First-principles data

- ZnGeO3 (C2/m): HSE06 hybrid DFT theoretical E_g 3.20 eV